We ran TASK on a single oxygen vacancy near the interface between (100)-oriented orthorhombic HfO₂ and the amorphous SiO₂ beneath it (z = 5.9 Å into a-SiO₂ (z = 0 at interface 2), bonding neighbors: 2 Si) (remark: one site in one model; a metastable level in HSE06; the same calculation in HSE06 missed its lab check) and found that its ε(+2/+1) − E_VBM (orthorhombic HfO₂) is 1.52 eV and its ε(+1/0) − E_VBM (orthorhombic HfO₂) is 0.20 eV.